Within DFT-r2SCAN, Zr6Ta3Ir2Rh (No. 65) is found to have an average distance d_avg from Ir to the 8 nearest atoms of 2.849 Å.